Relaxed structures from a DFT study of interstitial O at the As core of the 90° Shockley partial in GaAs (F-43m)

They can include metastable forms and reference structures, such as a clean host or a free molecule. Learned potentials proposed many of the starting structures, and made any amorphous part.

The defect in the dipole's cell (As288Ga288O), relaxed in r2SCAN:
577
Lattice="19.6274 -19.6999 0.0151 21.968 19.6999 -0.0305 0 0 16.0337" pbc="T T T"
Ga 22.721 -15.996 0.009
As 15.676 -13.53 0.01
As 22.622 -13.538 0.007
Ga 17.999 -12.708 0.011
As 10.98 -10.248 0.022
As 17.97 -10.248 0.008
Ga 20.291 -9.432 0.006
As 20.329 -6.973 0.007
As 27.201 -6.99 0.001
Ga 29.504 -6.203 0.02
Ga 8.597 -6.112 0.017
Ga 15.707 -6.138 0.001
Ga 22.646 -6.148 0.004
As 8.504 -3.657 0.017
As 22.779 -3.687 0.001
As 29.567 -3.738 0.037
Ga 3.81 -2.862 0.013
Ga 18.197 -2.868 0.002
Ga 25.101 -2.854 -0.003
As 18.541 -0.424 0.003
Ga 1.103 0.418 0.018
As 35.435 2.827 -0.001
As 21.14 2.872 0.003
As 14.359 2.996 -0.008
As 28.129 2.951 0.046
Ga 16.641 3.746 0.002
Ga 23.467 3.714 0.009
Ga 37.748 3.713 -0.016
As 30.599 6.106 0.035
As 16.711 6.181 0.006
As 23.581 6.169 0.005
Ga 19.003 6.99 0.001
Ga 25.908 6.989 0.014
Ga 32.933 6.963 0
As 12.134 9.405 -0.014
As 19.024 9.437 0.002
As 25.945 9.448 0.003
Ga 14.43 10.196 0.024
Ga 21.319 10.267 -0.005
Ga 28.273 10.267 0.012
As 21.28 12.722 -0.012
As 28.247 12.73 -0.006
Ga 16.687 13.463 -0.014
Ga 23.582 13.549 -0.013
As 23.472 16.003 -0.025
Ga 18.846 16.801 -0.025
As 3.444 -0.413 0.076
Ga 7.907 0.397 0.057
Ga 27.836 0.538 0.092
Ga 30.555 3.615 0.094
As 14.406 12.634 0.063
Ga 31.876 -3.017 0.2
Ga 13.889 0.614 0.271
As 32.391 -0.627 0.707
Ga 11.644 0.606 1.302
As 34.694 -0.614 1.728
Ga 12.181 -6.047 1.943
As 12.244 -3.566 1.852
Ga 24.322 0.433 1.947
As 10.969 2.927 1.895
Ga 8.703 7.007 1.945
As 16.978 -16.814 2.006
Ga 19.283 -15.983 2.013
As 19.168 -13.531 2.011
As 26.044 -13.507 1.988
Ga 14.468 -12.742 2.016
Ga 21.475 -12.714 2.009
As 14.466 -10.259 2.009
As 21.44 -10.259 2.008
As 28.305 -10.261 1.988
Ga 30.615 -9.515 1.999
Ga 9.818 -9.382 2.031
Ga 16.802 -9.431 2.015
Ga 23.741 -9.434 2.007
As 30.607 -7.086 2.006
As 16.844 -6.963 2.02
As 23.769 -6.981 2.007
As 9.831 -6.891 2.017
Ga 19.181 -6.15 2.013
Ga 26.073 -6.176 2.004
As 5.025 -3.665 2.025
As 19.314 -3.69 2.018
As 26.161 -3.718 2.007
Ga 35.102 -3.03 1.995
Ga 21.651 -2.854 2.003
Ga 28.454 -2.917 2.031
Ga 14.689 -2.809 1.979
As 21.972 -0.405 1.996
Ga 17.504 0.408 2.033
Ga 39.27 0.434 1.962
As 4.236 2.873 1.998
As 17.716 2.865 2.006
As 24.624 2.885 2.01
Ga 34.145 3.576 2.005
Ga 20.017 3.699 2.01
Ga 6.491 3.752 1.96
Ga 13.211 3.814 1.969
As 34.096 6.077 1.995
As 13.27 6.233 2.001
As 20.128 6.154 2.006
As 27.074 6.188 2.034
Ga 15.575 6.977 2.01
Ga 22.433 6.992 2.01
Ga 29.435 6.955 2.046
As 15.583 9.412 2.022
As 22.471 9.45 2.003
As 29.463 9.441 2.017
Ga 17.871 10.238 2.006
Ga 24.784 10.281 2.005
As 17.833 12.686 2
As 24.76 12.74 1.995
Ga 20.116 13.525 1.993
Ga 27.08 13.575 2.001
As 20.005 15.978 1.977
Ga 22.284 16.82 1.977
As 21.955 19.276 1.98
Ga 32.892 -6.309 2.106
Ga 7.346 -2.789 2.063
As 28.746 -0.464 2.065
As 15.213 -0.401 2.061
Ga 4.646 0.424 2.063
As 31.694 2.771 2.139
Ga 26.975 3.737 2.06
As 32.855 -3.877 2.223
As 7.029 -0.337 2.202
Ga 31.005 0.399 2.449
As 11.757 -0.361 3.633
Ga 11.195 -2.749 3.913
As 38.076 -0.428 3.903
Ga 35.694 0.417 3.858
Ga 9.857 3.797 3.924
As 9.845 6.229 3.941
As 20.437 -16.822 4.015
Ga 22.729 -15.994 4.02
As 15.675 -13.54 4.013
As 22.617 -13.544 4.014
Ga 17.999 -12.717 4.014
Ga 24.909 -12.723 4.007
As 10.981 -10.257 4.027
As 17.972 -10.258 4.013
As 24.865 -10.277 4.008
Ga 27.161 -9.482 3.998
Ga 13.305 -9.384 4.005
Ga 20.291 -9.44 4.012
As 20.329 -6.983 4.012
As 27.159 -7.047 4.006
As 13.326 -6.896 3.984
Ga 29.468 -6.338 4.009
Ga 22.642 -6.153 4.01
Ga 15.684 -6.108 4.021
Ga 8.675 -5.995 4.028
As 29.462 -3.922 4
As 36.238 -3.768 4.016
As 22.76 -3.697 4.009
As 15.782 -3.642 4.031
As 8.701 -3.489 4.031
Ga 3.785 -2.874 4.017
Ga 25.071 -2.869 4.009
Ga 18.165 -2.849 4.019
As 3.441 -0.42 4.016
As 25.332 -0.415 3.998
Ga 1.124 0.424 3.991
Ga 14.056 0.392 4.048
Ga 20.866 0.423 4.031
Ga 27.628 0.413 3.996
As 14.285 2.865 3.957
As 21.147 2.875 4.014
As 35.412 2.859 3.989
As 7.572 2.997 3.989
Ga 16.58 3.677 4.004
Ga 23.473 3.712 4.013
Ga 37.751 3.702 3.973
As 16.683 6.131 4.011
As 23.591 6.174 4.012
Ga 32.938 6.949 4.009
Ga 12.136 7.01 4.002
Ga 18.98 6.959 4.008
Ga 25.913 7.022 4.027
As 12.13 9.437 4.006
As 19.012 9.411 4.005
As 25.964 9.483 4.014
Ga 14.44 10.185 4.032
Ga 21.308 10.253 4.006
Ga 28.301 10.312 4.013
As 21.272 12.708 3.997
As 28.307 12.794 4
Ga 16.689 13.481 4.01
Ga 23.572 13.538 3.996
As 23.456 15.991 3.983
Ga 18.852 16.82 3.971
As 18.521 -0.406 4.08
As 28.134 2.842 4.057
Ga 30.56 3.615 4.137
As 30.593 6.103 4.076
As 14.426 12.614 4.067
Ga 31.672 -3.045 4.227
Ga 8.069 0.607 4.288
As 31.161 -0.64 4.766
Ga 10.308 0.596 5.327
As 28.873 -0.625 5.803
As 34.793 -0.479 5.907
Ga 39.248 0.422 5.921
As 10.939 2.919 5.905
As 16.956 -16.822 6.011
Ga 19.27 -15.995 6.018
As 19.159 -13.54 6.021
As 26.042 -13.506 6.025
Ga 14.508 -12.699 6.018
Ga 21.468 -12.723 6.02
As 21.432 -10.267 6.019
As 28.309 -10.265 6.001
As 14.485 -10.231 6.006
Ga 30.611 -9.493 6.026
Ga 9.818 -9.387 6.031
Ga 16.817 -9.422 6.016
Ga 23.733 -9.445 6.011
As 30.607 -7.063 6.032
As 16.856 -6.963 6.011
As 23.757 -6.994 6.015
As 9.829 -6.897 6.029
Ga 19.19 -6.151 6.015
Ga 26.062 -6.204 6.012
Ga 12.177 -6.049 6.008
As 26.131 -3.756 6.014
As 4.999 -3.695 6.014
As 19.318 -3.697 6.013
As 12.231 -3.563 6.006
Ga 28.431 -3.029 5.987
Ga 21.652 -2.862 6.015
Ga 35.085 -2.944 6.003
Ga 7.307 -2.808 6.014
As 21.977 -0.414 6.029
Ga 24.288 0.446 6.014
As 4.231 2.877 6.012
As 17.692 2.862 6.016
As 24.613 2.89 6.022
Ga 13.23 3.705 5.97
Ga 20.007 3.688 6.014
Ga 26.967 3.717 6.027
Ga 34.233 3.693 6.033
Ga 6.496 3.754 6.018
As 20.12 6.148 6.014
As 13.257 6.153 5.988
As 27.071 6.176 6.028
As 34.154 6.156 6.01
Ga 15.556 6.947 6.015
Ga 8.708 6.996 5.963
Ga 22.428 6.982 6.013
As 15.579 9.388 6.029
As 22.466 9.44 6.011
As 29.456 9.458 6.025
Ga 17.869 10.217 6.008
Ga 24.778 10.273 6.016
As 17.842 12.664 6.001
As 24.748 12.728 6.003
Ga 20.118 13.53 5.998
Ga 27.066 13.553 5.998
As 20.009 15.988 5.979
Ga 22.289 16.83 5.985
As 21.973 19.288 5.961
Ga 32.904 -6.303 6.079
As 32.877 -3.87 6.146
Ga 14.644 -2.781 6.058
As 6.748 -0.4 6.094
Ga 4.467 0.415 6.054
Ga 17.324 0.417 6.077
As 31.907 2.824 6.148
Ga 29.417 6.983 6.051
As 14.932 -0.332 6.2
Ga 32.569 0.442 6.43
As 10.197 -0.388 7.637
Ga 10.816 -2.774 7.913
As 25.503 -0.415 7.946
Ga 27.895 0.427 7.894
Ga 35.934 0.39 7.873
Ga 9.871 3.765 7.926
As 20.427 -16.824 8.025
Ga 22.72 -15.997 8.026
As 15.679 -13.529 8.026
As 22.621 -13.539 8.024
Ga 18.001 -12.708 8.028
Ga 24.904 -12.682 8.017
As 10.981 -10.247 8.039
As 17.97 -10.248 8.025
As 24.878 -10.238 8.016
Ga 13.316 -9.412 8.015
Ga 20.291 -9.433 8.023
Ga 27.183 -9.444 8.004
As 20.327 -6.974 8.024
As 27.204 -6.996 8.015
As 13.357 -6.94 7.991
Ga 22.644 -6.151 8.021
Ga 29.51 -6.217 8.03
Ga 8.596 -6.112 8.035
Ga 15.706 -6.138 8.019
As 29.572 -3.76 8.02
As 36.24 -3.8 7.984
As 8.504 -3.656 8.034
As 15.835 -3.683 8.015
As 22.768 -3.69 8.021
Ga 3.809 -2.862 8.03
Ga 18.194 -2.867 8.022
Ga 25.087 -2.858 8.011
As 18.533 -0.423 8.024
As 38.228 -0.436 7.959
Ga 1.101 0.418 8.036
Ga 20.851 0.425 8.013
As 35.445 2.826 8.014
As 7.627 2.877 7.999
As 21.139 2.873 8.022
As 28.182 2.867 8.001
As 14.357 2.996 8.009
Ga 16.638 3.747 8.02
Ga 23.467 3.714 8.022
Ga 37.756 3.713 8.001
As 30.6 6.113 8.047
As 9.839 6.199 7.961
As 16.709 6.181 8.024
As 23.579 6.169 8.023
Ga 12.139 6.966 7.989
Ga 19 6.991 8.019
Ga 25.907 6.988 8.032
Ga 32.939 6.964 8.016
As 12.137 9.395 7.996
As 19.022 9.438 8.019
As 25.944 9.448 8.022
Ga 14.435 10.185 8.032
Ga 21.317 10.269 8.013
Ga 28.271 10.268 8.03
As 21.279 12.723 8.006
As 28.246 12.731 8.012
Ga 16.693 13.458 7.998
Ga 23.58 13.552 8.007
As 23.471 16.006 7.994
Ga 18.857 16.799 7.986
As 3.443 -0.413 8.093
Ga 7.906 0.397 8.075
Ga 30.586 3.629 8.096
As 14.416 12.62 8.062
Ga 31.882 -3.036 8.202
Ga 13.888 0.614 8.289
As 32.452 -0.646 8.68
Ga 11.643 0.605 9.321
As 34.724 -0.624 9.745
As 12.243 -3.566 9.87
As 28.808 -0.474 9.931
As 10.968 2.927 9.912
As 16.977 -16.814 10.027
Ga 19.283 -15.984 10.031
As 19.168 -13.532 10.029
As 26.043 -13.51 10.005
Ga 14.472 -12.74 10.032
Ga 21.475 -12.715 10.026
As 14.468 -10.258 10.026
As 21.44 -10.259 10.024
As 28.305 -10.266 10.004
Ga 30.619 -9.533 10.01
Ga 9.818 -9.384 10.048
Ga 16.803 -9.431 10.032
Ga 23.742 -9.434 10.024
As 30.617 -7.109 10.009
As 16.844 -6.963 10.037
As 23.773 -6.981 10.023
As 9.83 -6.893 10.034
Ga 19.181 -6.151 10.031
Ga 26.078 -6.178 10.016
Ga 12.181 -6.047 9.961
As 5.024 -3.666 10.043
As 19.313 -3.691 10.037
As 26.175 -3.718 10.012
Ga 35.129 -3.042 10.004
Ga 21.65 -2.855 10.023
Ga 28.48 -2.94 10.014
Ga 14.687 -2.809 9.998
As 21.978 -0.407 10.01
Ga 24.332 0.431 9.962
Ga 39.267 0.433 9.986
As 4.234 2.872 10.015
As 17.715 2.867 10.025
As 24.635 2.879 10.016
Ga 34.158 3.578 10.019
Ga 20.015 3.701 10.027
Ga 27.005 3.682 10.032
Ga 6.489 3.75 9.977
Ga 13.21 3.815 9.988
As 27.086 6.15 10.028
As 34.101 6.079 10.011
As 13.269 6.233 10.019
As 20.126 6.156 10.024
Ga 8.701 7.003 9.961
Ga 15.573 6.978 10.028
Ga 22.432 6.993 10.026
As 15.581 9.412 10.04
As 29.463 9.437 10.033
As 22.47 9.45 10.021
Ga 17.869 10.238 10.024
Ga 24.783 10.281 10.023
As 17.831 12.686 10.019
As 24.759 12.74 10.014
Ga 20.115 13.525 10.011
Ga 27.078 13.574 10.019
As 20.004 15.979 9.996
Ga 22.282 16.821 9.996
As 21.953 19.276 10.001
Ga 32.906 -6.342 10.105
Ga 7.345 -2.79 10.081
As 15.212 -0.4 10.08
Ga 4.644 0.424 10.081
Ga 17.501 0.41 10.055
As 31.71 2.781 10.142
Ga 29.437 6.949 10.061
As 32.894 -3.92 10.196
As 7.028 -0.337 10.219
Ga 31.072 0.397 10.375
As 11.756 -0.362 11.651
Ga 27.656 0.462 11.85
Ga 11.194 -2.75 11.931
As 38.067 -0.429 11.926
Ga 35.682 0.412 11.895
Ga 9.856 3.797 11.941
As 20.436 -16.822 12.034
Ga 22.729 -15.995 12.037
As 15.673 -13.542 12.032
As 22.616 -13.545 12.031
Ga 17.998 -12.717 12.031
Ga 24.908 -12.725 12.024
As 10.982 -10.259 12.044
As 17.972 -10.258 12.03
As 24.864 -10.278 12.025
Ga 27.16 -9.485 12.014
Ga 13.306 -9.384 12.023
Ga 20.292 -9.44 12.029
As 27.16 -7.051 12.021
As 20.333 -6.981 12.028
As 13.326 -6.896 12.001
Ga 29.477 -6.37 12.008
Ga 22.647 -6.151 12.025
Ga 15.684 -6.108 12.039
Ga 8.675 -5.997 12.045
As 29.501 -3.958 11.977
As 36.237 -3.77 12.041
As 22.774 -3.693 12.023
As 15.783 -3.642 12.049
As 8.701 -3.49 12.048
Ga 3.783 -2.874 12.035
Ga 25.092 -2.872 12.013
Ga 18.166 -2.848 12.038
As 3.439 -0.42 12.034
As 25.374 -0.415 12
Ga 1.122 0.423 12.011
Ga 20.876 0.422 12.048
As 14.284 2.866 11.975
As 21.153 2.874 12.026
As 35.406 2.856 12.011
As 7.572 2.996 12.006
Ga 16.578 3.68 12.022
Ga 23.481 3.71 12.021
Ga 37.746 3.7 11.994
As 16.681 6.134 12.03
As 9.845 6.229 11.958
As 23.594 6.171 12.023
Ga 32.94 6.948 12.026
Ga 12.136 7.01 12.021
Ga 18.978 6.961 12.026
Ga 25.923 7 12.027
As 12.129 9.437 12.026
As 19.01 9.413 12.024
As 25.968 9.468 12.022
Ga 21.306 10.253 12.024
Ga 28.301 10.307 12.029
As 21.27 12.709 12.016
As 28.307 12.79 12.017
Ga 16.688 13.479 12.03
Ga 23.57 13.538 12.014
As 23.454 15.991 12.002
Ga 18.85 16.819 11.993
As 18.528 -0.406 12.097
Ga 14.054 0.393 12.067
As 28.15 2.858 12.073
Ga 30.577 3.611 12.149
As 30.597 6.098 12.091
Ga 14.439 10.184 12.053
As 14.424 12.612 12.088
Ga 31.737 -3.114 12.187
Ga 8.069 0.607 12.305
As 31.304 -0.711 12.599
Ga 10.307 0.597 13.344
As 29.016 -0.774 13.476
As 34.757 -0.479 13.942
Ga 39.241 0.42 13.943
As 10.939 2.92 13.923
As 16.954 -16.823 14.031
Ga 19.268 -15.995 14.036
As 19.158 -13.54 14.038
As 26.043 -13.505 14.042
Ga 14.502 -12.704 14.036
Ga 21.468 -12.723 14.037
As 21.432 -10.267 14.036
As 28.308 -10.263 14.019
As 14.483 -10.235 14.023
Ga 30.609 -9.488 14.047
Ga 9.818 -9.388 14.048
Ga 16.816 -9.423 14.032
Ga 23.734 -9.445 14.027
As 16.858 -6.964 14.028
As 23.759 -6.994 14.031
As 9.829 -6.898 14.046
Ga 19.192 -6.151 14.031
Ga 26.063 -6.205 14.028
Ga 12.177 -6.05 14.025
As 26.147 -3.754 14.025
As 4.999 -3.696 14.03
As 19.325 -3.696 14.028
As 12.232 -3.563 14.023
Ga 28.475 -3.125 13.992
Ga 21.662 -2.861 14.029
Ga 35.078 -2.941 14.027
Ga 7.306 -2.809 14.03
As 22.001 -0.414 14.038
Ga 24.319 0.446 14.026
As 4.231 2.877 14.029
As 17.696 2.863 14.031
As 24.611 2.892 14.036
Ga 13.23 3.708 13.988
Ga 20.011 3.688 14.027
Ga 6.497 3.754 14.035
As 20.122 6.147 14.029
As 34.146 6.147 14.029
As 13.256 6.157 14.008
As 27.074 6.174 14.039
Ga 8.708 6.997 13.98
Ga 15.554 6.952 14.035
Ga 22.432 6.98 14.027
As 22.468 9.438 14.025
As 29.457 9.453 14.041
Ga 17.867 10.219 14.028
Ga 24.781 10.265 14.025
As 17.838 12.665 14.023
As 24.75 12.722 14.016
Ga 20.115 13.531 14.017
Ga 27.067 13.551 14.014
As 20.004 15.989 14.002
Ga 22.285 16.829 14.004
As 21.968 19.288 13.98
As 30.603 -7.056 14.054
Ga 32.902 -6.303 14.104
Ga 14.644 -2.781 14.075
As 6.748 -0.4 14.111
Ga 4.468 0.415 14.071
Ga 17.328 0.418 14.092
Ga 26.957 3.716 14.055
Ga 34.211 3.681 14.053
Ga 29.422 6.976 14.07
As 15.575 9.394 14.054
As 32.872 -3.872 14.176
As 14.934 -0.332 14.216
As 31.881 2.808 14.169
Ga 32.497 0.419 14.447
O 29.238 0.131 14.953
As 10.198 -0.388 15.654
Ga 10.816 -2.774 15.93
Ga 35.913 0.39 15.894
Ga 9.871 3.767 15.943
As 20.428 -16.823 16.041
Ga 24.905 -12.68 16.034
As 24.878 -10.236 16.034
Ga 13.315 -9.413 16.032
Ga 27.183 -9.44 16.022
As 13.357 -6.94 16.008
As 36.227 -3.795 16.013
As 15.837 -3.683 16.03
As 25.509 -0.406 15.976
As 38.212 -0.435 15.979
Ga 20.862 0.422 16.022
As 7.627 2.878 16.016
As 9.84 6.201 15.979
Ga 12.138 6.973 16.009
